DFT results

* CdZnO2 in P3m1, Mg substituting for Zn, 11.1% Mg: r²SCAN lattice constant a 3.390 angstrom, unit cell dimension c 5.648 angstrom, ΔV_atom/V_atom -0.019 %
* Cd3HgS2Se2 in Pmm2, orthorhombic: GGA-PBE lattice constant a 4.302 angstrom, lattice constant b 8.601 angstrom, unit cell dimension c 6.083 angstrom
* NiCu2 in I4/mmm, tetragonal: GGA-PBEsol lattice constant a 2.499 angstrom, unit cell dimension c 10.59 angstrom, volumetric mass density 9.325 g/cm^3, mean nearest-neighbour distance 2.481 angstrom, closest atom–atom distance 2.481 angstrom
* GaSb in P3m1, trigonal, point defect Si(Ga), substituted fraction x = 1/18: r²SCAN lattice constant a 4.346 angstrom, unit cell dimension c 7.102 angstrom, average distance from the dopant site to its 4 nearest neighbors 2.638 angstrom, ΔV_atom/V_atom 0.697 %
* Hf4InAlC2 in P-6m2, Cd substituting for In, 1 in 4: GGA-PBE lattice constant a 3.294 angstrom, unit cell dimension c 14.69 angstrom, average distance from the dopant site to its 12 nearest neighbors 3.229 angstrom, ΔV_atom/V_atom 0.068 %
* Ge4Si in Cm, monoclinic, point defect Ga(Ge) (site 1 of 8), substituted fraction x = 1/24: GGA-PBE lattice constant a 6.979 angstrom, lattice constant b 4.030 angstrom, unit cell dimension c 16.66 angstrom, average distance from the dopant site to its 4 nearest neighbors 2.470 angstrom, ΔV_atom/V_atom 0.105 %
* Ta2Mo2S5Te3 in Cm, monoclinic, point defect In(Mo) (12-fold site), doped with 25% indium: PBE+D3(BJ) lattice constant a 27.10 angstrom, lattice constant b 3.293 angstrom, unit cell dimension c 5.788 angstrom, average distance from the dopant site to its 2 nearest neighbors 2.554 angstrom, ΔV_atom/V_atom 3.148 %
* fluorite-type CoSi2 in Fm-3m, Ge substituting for Si, 1 in 16: GGA-PBE lattice constant a 5.389 angstrom, average distance from the dopant site to its 4 nearest neighbors 2.363 angstrom, ΔV_atom/V_atom 0.967 %